DFT results

| Compound | Symmetry | System | Method | Remark | Surface energy σ [J/m^2] |
|---|---|---|---|---|---|
| tetragonal Al3Co2Fe | P4/mmm | (110) surface, 6.0 Å film | PET-OMat-S (machine-learned potential) | - | 2.07 |
| Mn3Ga | P63/mmc | (10-10) surface, 13.2 Å film | MACE-MPA-0 (machine-learned potential) | not the ground state | 1.79 |
| hexagonal ordered Hf0.25Zr0.5Ti0.25N | P-6m2 | (11-20) surface, 4.6 Å film | r2SCAN+SOC | doubtful: it includes the strain energy of another functional's geometry | 2.57 |
| monoclinic AgScSrTe3 | P21/m | (001) surface, 9.5 Å film | PET-OMat-S (machine-learned potential) | - | 0.21 |
| layered perovskite RuSr2O4 | - | (001) surface, 12.7 Å film | DFT-HSE06 | doubtful: it includes the strain energy of another functional's geometry | 0.73 |
| Fe2Pt4Pd3 | C2/m | (001) surface, 15.4 Å film | DFT-r2SCAN | doubtful: it includes the strain energy of another functional's geometry | 2.02 |
| V4Fe5Al | P4/mmm | (110) surface, 8.0 Å film | r2SCAN+rVV10 | doubtful: it includes the strain energy of another functional's geometry | 2.67 |
| ScAgTe2 | R3m | (11-20) surface, 6.3 Å film | PET-OMAD-S+D3(BJ) (machine-learned potential) | - | 0.75 |
| tetragonal Ti2CoGe2 | P4/mbm | (100) surface, 12.1 Å film | DFT (LDA) | doubtful: it includes the strain energy of another functional's geometry | 2.19 |
| orthorhombic WV | Cmmm | (100) surface, 4.6 Å film | SevenNet-0 (machine-learned potential) | - | 4.50 |
| LiAlSi2O6 | C2/c | (001) surface, 7.4 Å film | rigid-ion Morse (force field) | - | 2.06 |
| BaSO4 | Pnma | (100) surface, 4.4 Å film | DFT-r2SCAN | - | 0.45 |
| cubic GaAgScLa | F-43m | (110) surface, 10.1 Å film | PET-MAD-S 1.6 (machine-learned potential) | - | 0.90 |
| rhombohedral IrCaO3 | R-3 | (0001) surface, 14.5 Å film | DFT-r2SCAN | - | 0.76 |
| tetragonal SnCoTi4 | P4/mcc | (101) surface, 6.0 Å film | r2SCAN+rVV10 | - | 1.80 |
| tetragonal Mn2ErGe2 | I4/mmm | (100) surface, 7.8 Å film | DFT-r2SCAN | doubtful: the cell isn't fully relaxed | 1.26 |
| tetragonal Au5Hf3 | P4/mmm | (110) surface, 7.4 Å film | DFT-PBEsol | - | 1.47 |
| CaAu3Sn3 | P21/m | (010) surface, 9.4 Å film | DFT-r2SCAN | - | 0.59 |
| cubic HoOH | F-43m | (110) surface, 5.5 Å film | SevenNet-l3i5+D3(BJ) (machine-learned potential) | - | 1.22 |
| Ge3Se4 | C2/m | (110) surface, 3.6 Å film | PET-OMAD-S (machine-learned potential) | - | 0.31 |
| V2Se3 | P21/m | (010) surface, 8.2 Å film | DFT-PBEsol | - | 0.94 |
| monoclinic Sn2Te5 | C2/m | (010) surface, 6.4 Å film | WC | doubtful: it includes the strain energy of another functional's geometry | 0.36 |
| tetragonal RhU2C2 | I4/mmm | (001) surface, 12.3 Å film | mBEEF | doubtful: it includes the strain energy of another functional's geometry | 1.84 |
| hexagonal AgGdSi | P-62m | (10-10) surface, 12.1 Å film | DFT-r2SCAN | - | 1.49 |